## bare (-111) surface of monoclinic HfO2, surface Hf atom (bonded to 6 O, and to C of the adsorbate; 0.8 Å below the adsorbate-free surface's top heavy atom) beside intact adsorbed AlEt3, surface concentration Γ = 0.76 nm⁻²
r2SCAN+rVV10 results
minimum Hf–O bond length: 2.06 Å
Hf-O bond length (max): 2.24 Å
distance from surface Hf to the bonded C atom of the adsorbate: 2.63 Å